Simulation summary

With phonons alone in r2SCAN, at 300 K, we obtain for ScCoGa2Al11 (P4mm, No. 99) (spin-orbit: if heavy) a phonon-limited electrical resistivity at room temperature (r2SCAN, including any spin-orbit correction) of 8.77 μΩ cm and a conduction-electron mean free path at room temperature calculated with r2SCAN plus any correction for spin-orbit interaction of 15.5 nm.
Calculations on TiMo2ZnC2 (P63/mmc, No. 194) (spin-orbit: if heavy) with phonons alone in r2SCAN, at 300 K yield a phonon-limited electrical resistivity at room temperature (r2SCAN, including any spin-orbit correction) of 40.46 μΩ cm and a conduction-electron mean free path at room temperature calculated with r2SCAN plus any correction for spin-orbit interaction of 5.6 nm.
Calculations on La2ZnSb4 (P-4m2, No. 115) (spin-orbit: if heavy) with the Boltzmann equation for a metal (on r2SCAN's electron-phonon coupling, with PBEsol's spin-orbit correction) yield a phonon-limited electrical resistivity at room temperature (r2SCAN, including any spin-orbit correction) of 43.38 μΩ cm, a phonon-limited resistivity at room temperature along the most conductive direction (r2SCAN, with any spin-orbit correction) of 31.22 μΩ cm, a resistivity anisotropy ρ_max/ρ_min (r2SCAN, with any spin-orbit correction) of 6.28, a conduction-electron mean free path at room temperature calculated with r2SCAN plus any correction for spin-orbit interaction of 5.5 nm, a r2SCAN Drude scattering time τ of electrons at room temperature, including any SOC correction of 6.2 fs and a ρ(300 K) for 8 nm × 8 nm wire (r2SCAN, SOC-corrected where applicable) of 54.2 μΩ cm.
Calculations on Na3Sc2Se3 (R-3m, No. 166) (spin-orbit: if heavy) with phonons alone in r2SCAN, at 300 K yield a phonon-limited electrical resistivity at room temperature (r2SCAN, including any spin-orbit correction) of 24.94 μΩ cm and a conduction-electron mean free path at room temperature calculated with r2SCAN plus any correction for spin-orbit interaction of 14.4 nm.
With phonons alone in r2SCAN, at 300 K, we obtain for Ni2InGa (P-6m2, No. 187) (spin-orbit: if heavy) a phonon-limited electrical resistivity at room temperature (r2SCAN, including any spin-orbit correction) of 8.79 μΩ cm and a conduction-electron mean free path at room temperature calculated with r2SCAN plus any correction for spin-orbit interaction of 17.9 nm.
Calculations on Sc2HfB4O (R-3m) (spin-orbit: if heavy) with the Boltzmann equation for a metal (on r2SCAN's electron-phonon coupling, with PBEsol's spin-orbit correction) yield a phonon-limited electrical resistivity at room temperature (r2SCAN, including any spin-orbit correction) of 17.61 μΩ cm, a phonon-limited electrical resistivity at room temperature in the lowest-resistivity direction of 15.44 μΩ cm, an electrical resistivity anisotropy ratio (max/min) of 1.59, a conduction-electron mean free path at room temperature calculated with r2SCAN plus any correction for spin-orbit interaction of 13.4 nm, a r2SCAN Drude scattering time τ of electrons at room temperature, including any SOC correction of 20.3 fs and a ρ(300 K) for 8 nm × 8 nm wire (r2SCAN, SOC-corrected where applicable) of 36.9 μΩ cm.
Calculations on Ni3InGaGe (P-6m2) (spin-orbit: if heavy) with phonons alone in r2SCAN, at 300 K yield a phonon-limited electrical resistivity at room temperature (r2SCAN, including any spin-orbit correction) of 12.60 μΩ cm and a conduction-electron mean free path at room temperature calculated with r2SCAN plus any correction for spin-orbit interaction of 9.2 nm.
With phonons alone in r2SCAN, at 300 K, we obtain for VCr3SiB4 (Imm2) (spin-orbit: if heavy) a phonon-limited electrical resistivity at room temperature (r2SCAN, including any spin-orbit correction) of 29.56 μΩ cm and a conduction-electron mean free path at room temperature calculated with r2SCAN plus any correction for spin-orbit interaction of 6.7 nm.
Calculations on ScTiB4 (Pmma, No. 51) (spin-orbit: if heavy) with phonons alone in r2SCAN, at 300 K yield a phonon-limited electrical resistivity at room temperature (r2SCAN, including any spin-orbit correction) of 9.42 μΩ cm and a conduction-electron mean free path at room temperature calculated with r2SCAN plus any correction for spin-orbit interaction of 16.1 nm.
Calculations on Hf4Al4C7 (P-3m1, No. 164) (spin-orbit: if heavy) with the Boltzmann equation for a metal (on r2SCAN's electron-phonon coupling, with PBEsol's spin-orbit correction) yield a phonon-limited electrical resistivity at room temperature (r2SCAN, including any spin-orbit correction) of 29.42 μΩ cm, a phonon-limited electrical resistivity at room temperature in the lowest-resistivity direction of 20.19 μΩ cm, an electrical resistivity anisotropy ratio (max/min) of 17.14, a conduction-electron mean free path at room temperature calculated with r2SCAN plus any correction for spin-orbit interaction of 14.0 nm, a r2SCAN Drude scattering time τ of electrons at room temperature, including any SOC correction of 24.2 fs and a ρ(300 K) for 8 nm × 8 nm wire (r2SCAN, SOC-corrected where applicable) of 41.0 μΩ cm.
Calculations on Hf4GaSnC2 (P-6m2, No. 187) (spin-orbit: if heavy) with the Boltzmann equation for a metal (on r2SCAN's electron-phonon coupling, with PBEsol's spin-orbit correction) yield a phonon-limited electrical resistivity at room temperature (r2SCAN, including any spin-orbit correction) of 17.67 μΩ cm, a phonon-limited resistivity at room temperature along the most conductive direction (r2SCAN, with any spin-orbit correction) of 14.42 μΩ cm, a resistivity anisotropy ρ_max/ρ_min (r2SCAN, with any spin-orbit correction) of 2.23, a conduction-electron mean free path at room temperature calculated with r2SCAN plus any correction for spin-orbit interaction of 11.5 nm, a r2SCAN Drude scattering time τ of electrons at room temperature, including any SOC correction of 15.6 fs and a ρ(300 K) for 8 nm × 8 nm wire (r2SCAN, SOC-corrected where applicable) of 27.6 μΩ cm.
With phonons alone in r2SCAN, at 300 K, we obtain for Sc3Zr2N5 (C2/m, No. 12) (spin-orbit: if heavy) a phonon-limited electrical resistivity at room temperature (r2SCAN, including any spin-orbit correction) of 12.39 μΩ cm and a conduction-electron mean free path at room temperature calculated with r2SCAN plus any correction for spin-orbit interaction of 11.5 nm.
Calculations on TaW3N (P4/nmm, No. 129) (spin-orbit: if heavy) with the Boltzmann equation for a metal (on r2SCAN's electron-phonon coupling, with PBEsol's spin-orbit correction) yield a phonon-limited electrical resistivity at room temperature (r2SCAN, including any spin-orbit correction) of 15.58 μΩ cm, a phonon-limited resistivity at room temperature along the most conductive direction (r2SCAN, with any spin-orbit correction) of 10.88 μΩ cm, a resistivity anisotropy ρ_max/ρ_min (r2SCAN, with any spin-orbit correction) of 10.54, a conduction-electron mean free path at room temperature calculated with r2SCAN plus any correction for spin-orbit interaction of 26.2 nm, a r2SCAN Drude scattering time τ of electrons at room temperature, including any SOC correction of 20.1 fs and a ρ(300 K) for 8 nm × 8 nm wire (r2SCAN, SOC-corrected where applicable) of 38.4 μΩ cm.
Calculations on La2Ga2As (R-3m) (spin-orbit: if heavy) with phonons alone in r2SCAN, at 300 K yield a phonon-limited electrical resistivity at room temperature (r2SCAN, including any spin-orbit correction) of 63.33 μΩ cm and a conduction-electron mean free path at room temperature calculated with r2SCAN plus any correction for spin-orbit interaction of 5.1 nm.
With phonons alone in r2SCAN, at 300 K, we obtain for Sr2YN2 (P-3m1, No. 164) (spin-orbit: if heavy) a phonon-limited electrical resistivity at room temperature (r2SCAN, including any spin-orbit correction) of 6.18 μΩ cm and a conduction-electron mean free path at room temperature calculated with r2SCAN plus any correction for spin-orbit interaction of 82.9 nm.
With phonons alone in r2SCAN, at 300 K, we obtain for ScNiZnAl (F-43m, No. 216) (spin-orbit: if heavy) a phonon-limited electrical resistivity at room temperature (r2SCAN, including any spin-orbit correction) of 24.36 μΩ cm and a conduction-electron mean free path at room temperature calculated with r2SCAN plus any correction for spin-orbit interaction of 6.4 nm.
With the Boltzmann equation for a metal (on r2SCAN's electron-phonon coupling, with PBEsol's spin-orbit correction), we obtain for MgHfH4 (R-3m, No. 166) (spin-orbit: if heavy) a phonon-limited electrical resistivity at room temperature (r2SCAN, including any spin-orbit correction) of 18.43 μΩ cm, a phonon-limited electrical resistivity at room temperature in the lowest-resistivity direction of 12.88 μΩ cm, an electrical resistivity anisotropy ratio (max/min) of 10.27, a conduction-electron mean free path at room temperature calculated with r2SCAN plus any correction for spin-orbit interaction of 11.3 nm, a r2SCAN Drude scattering time τ of electrons at room temperature, including any SOC correction of 11.4 fs and a ρ(300 K) for 8 nm × 8 nm wire (r2SCAN, SOC-corrected where applicable) of 25.0 μΩ cm.
With the Boltzmann equation for a metal (on r2SCAN's electron-phonon coupling, with PBEsol's spin-orbit correction), we obtain for TaZn2Al (P4/mmm) (spin-orbit: if heavy) a phonon-limited electrical resistivity at room temperature (r2SCAN, including any spin-orbit correction) of 7.18 μΩ cm, a phonon-limited resistivity at room temperature along the most conductive direction (r2SCAN, with any spin-orbit correction) of 6.93 μΩ cm, a resistivity anisotropy ρ_max/ρ_min (r2SCAN, with any spin-orbit correction) of 1.12, a conduction-electron mean free path at room temperature calculated with r2SCAN plus any correction for spin-orbit interaction of 24.4 nm, a r2SCAN Drude scattering time τ of electrons at room temperature, including any SOC correction of 25.4 fs and a ρ(300 K) for 8 nm × 8 nm wire (r2SCAN, SOC-corrected where applicable) of 27.5 μΩ cm.
With phonons alone in r2SCAN, at 300 K, we obtain for YGaH (Cmcm, No. 63) (spin-orbit: if heavy) a phonon-limited electrical resistivity at room temperature (r2SCAN, including any spin-orbit correction) of 28.92 μΩ cm and a conduction-electron mean free path at room temperature calculated with r2SCAN plus any correction for spin-orbit interaction of 6.1 nm.
With the Boltzmann equation for a metal (on r2SCAN's electron-phonon coupling, with PBEsol's spin-orbit correction), we obtain for Zr4P3Te2 (P-3m1) (spin-orbit: if heavy) a phonon-limited electrical resistivity at room temperature (r2SCAN, including any spin-orbit correction) of 81.11 μΩ cm, a phonon-limited electrical resistivity at room temperature in the lowest-resistivity direction of 55.86 μΩ cm, an electrical resistivity anisotropy ratio (max/min) of 15.16, a conduction-electron mean free path at room temperature calculated with r2SCAN plus any correction for spin-orbit interaction of 3.0 nm, a r2SCAN Drude scattering time τ of electrons at room temperature, including any SOC correction of 5.1 fs and a ρ(300 K) for 8 nm × 8 nm wire (r2SCAN, SOC-corrected where applicable) of 68.6 μΩ cm.
With phonons alone in r2SCAN, at 300 K, we obtain for ZrNb3N4 (P-6m2) (spin-orbit: if heavy) a phonon-limited electrical resistivity at room temperature (r2SCAN, including any spin-orbit correction) of 27.67 μΩ cm and a conduction-electron mean free path at room temperature calculated with r2SCAN plus any correction for spin-orbit interaction of 6.4 nm.
With phonons alone in r2SCAN, at 300 K, we obtain for YGa2 (P6/mmm, No. 191) (spin-orbit: if heavy) a phonon-limited electrical resistivity at room temperature (r2SCAN, including any spin-orbit correction) of 27.73 μΩ cm and a conduction-electron mean free path at room temperature calculated with r2SCAN plus any correction for spin-orbit interaction of 6.1 nm.
Calculations on Ta2Mo4C3N3 (Imm2, No. 44) (spin-orbit: if heavy) with the Boltzmann equation for a metal (on r2SCAN's electron-phonon coupling, with PBEsol's spin-orbit correction) yield a phonon-limited electrical resistivity at room temperature (r2SCAN, including any spin-orbit correction) of 11.22 μΩ cm, a phonon-limited resistivity at room temperature along the most conductive direction (r2SCAN, with any spin-orbit correction) of 7.55 μΩ cm, a resistivity anisotropy ρ_max/ρ_min (r2SCAN, with any spin-orbit correction) of 4.10, a conduction-electron mean free path at room temperature calculated with r2SCAN plus any correction for spin-orbit interaction of 31.3 nm, a r2SCAN Drude scattering time τ of electrons at room temperature, including any SOC correction of 54.9 fs and a ρ(300 K) for 8 nm × 8 nm wire (r2SCAN, SOC-corrected where applicable) of 18.9 μΩ cm.
With phonons alone in r2SCAN, at 300 K, we obtain for Nb3Tc4Ga2 (I4/mmm, No. 139) (spin-orbit: if heavy) a phonon-limited electrical resistivity at room temperature (r2SCAN, including any spin-orbit correction) of 16.02 μΩ cm and a conduction-electron mean free path at room temperature calculated with r2SCAN plus any correction for spin-orbit interaction of 14.0 nm.
Calculations on Y4Bi3Te3 (P4mm, No. 99) (spin-orbit: if heavy) with the Boltzmann equation for a metal (on r2SCAN's electron-phonon coupling, with PBEsol's spin-orbit correction) yield a phonon-limited electrical resistivity at room temperature (r2SCAN, including any spin-orbit correction) of 26.16 μΩ cm, a phonon-limited electrical resistivity at room temperature in the lowest-resistivity direction of 17.53 μΩ cm, an electrical resistivity anisotropy ratio (max/min) of 97.54, a conduction-electron mean free path at room temperature calculated with r2SCAN plus any correction for spin-orbit interaction of 12.5 nm, a r2SCAN Drude scattering time τ of electrons at room temperature, including any SOC correction of 13.8 fs and a ρ(300 K) for 8 nm × 8 nm wire (r2SCAN, SOC-corrected where applicable) of 50.8 μΩ cm.
Calculations on TaBeB (P63/mmc, No. 194) (spin-orbit: if heavy) with the Boltzmann equation for a metal (on r2SCAN's electron-phonon coupling, with PBEsol's spin-orbit correction) yield a phonon-limited electrical resistivity at room temperature (r2SCAN, including any spin-orbit correction) of 13.39 μΩ cm, a phonon-limited electrical resistivity at room temperature in the lowest-resistivity direction of 12.55 μΩ cm, an electrical resistivity anisotropy ratio (max/min) of 1.10, a conduction-electron mean free path at room temperature calculated with r2SCAN plus any correction for spin-orbit interaction of 58.0 nm, a r2SCAN Drude scattering time τ of electrons at room temperature, including any SOC correction of 89.6 fs and a ρ(300 K) for 8 nm × 8 nm wire (r2SCAN, SOC-corrected where applicable) of 89.5 μΩ cm.
With phonons alone in r2SCAN, at 300 K, we obtain for Zr2Si (I4/mcm, No. 140) (spin-orbit: if heavy) a phonon-limited electrical resistivity at room temperature (r2SCAN, including any spin-orbit correction) of 20.43 μΩ cm and a conduction-electron mean free path at room temperature calculated with r2SCAN plus any correction for spin-orbit interaction of 9.9 nm.
Calculations on Rh3GaBi2 (P-62m, No. 189) (spin-orbit: if heavy) with the Boltzmann equation for a metal (on r2SCAN's electron-phonon coupling, with PBEsol's spin-orbit correction) yield a phonon-limited electrical resistivity at room temperature (r2SCAN, including any spin-orbit correction) of 26.78 μΩ cm, a phonon-limited resistivity at room temperature along the most conductive direction (r2SCAN, with any spin-orbit correction) of 10.37 μΩ cm, a resistivity anisotropy ρ_max/ρ_min (r2SCAN, with any spin-orbit correction) of 12.34, a conduction-electron mean free path at room temperature calculated with r2SCAN plus any correction for spin-orbit interaction of 5.3 nm, a r2SCAN Drude scattering time τ of electrons at room temperature, including any SOC correction of 8.7 fs and a ρ(300 K) for 8 nm × 8 nm wire (r2SCAN, SOC-corrected where applicable) of 12.3 μΩ cm.
With phonons alone in r2SCAN, at 300 K, we obtain for Ni3CuP8 (C2/m, No. 12) (spin-orbit: if heavy) a phonon-limited electrical resistivity at room temperature (r2SCAN, including any spin-orbit correction) of 18.70 μΩ cm and a conduction-electron mean free path at room temperature calculated with r2SCAN plus any correction for spin-orbit interaction of 12.5 nm.
Calculations on Li2Zr3N4 (R-3m, No. 166) (spin-orbit: if heavy) with phonons alone in r2SCAN, at 300 K yield a phonon-limited electrical resistivity at room temperature (r2SCAN, including any spin-orbit correction) of 88.09 μΩ cm and a conduction-electron mean free path at room temperature calculated with r2SCAN plus any correction for spin-orbit interaction of 2.0 nm.
With phonons alone in r2SCAN, at 300 K, we obtain for Li5B4 (P-3m1, No. 164) (spin-orbit: if heavy) a phonon-limited electrical resistivity at room temperature (r2SCAN, including any spin-orbit correction) of 13.67 μΩ cm and a conduction-electron mean free path at room temperature calculated with r2SCAN plus any correction for spin-orbit interaction of 13.1 nm.
With the Boltzmann equation for a metal (on r2SCAN's electron-phonon coupling, with PBEsol's spin-orbit correction), we obtain for Pd6AuSb (Fm-3m, No. 225) (spin-orbit: if heavy) a phonon-limited electrical resistivity at room temperature (r2SCAN, including any spin-orbit correction) of 25.09 μΩ cm, a phonon-limited resistivity at room temperature along the most conductive direction (r2SCAN, with any spin-orbit correction) of 25.09 μΩ cm, a resistivity anisotropy ρ_max/ρ_min (r2SCAN, with any spin-orbit correction) of 1.00, a conduction-electron mean free path at room temperature calculated with r2SCAN plus any correction for spin-orbit interaction of 13.5 nm, a r2SCAN Drude scattering time τ of electrons at room temperature, including any SOC correction of 25.8 fs and a ρ(300 K) for 8 nm × 8 nm wire (r2SCAN, SOC-corrected where applicable) of 54.8 μΩ cm.